{"compound": "CoxZn1−xPtF6 (x = 0.25)", "space_group": "R-3", "system": "configurationally random alloy", "method": "r2SCAN+U", "E_form [eV atom⁻¹]": -2.0}
{"compound": "tetragonal Ti6C2O", "space_group": "P42/mnm", "method": "r²SCAN", "E_form [eV atom⁻¹]": -1.2}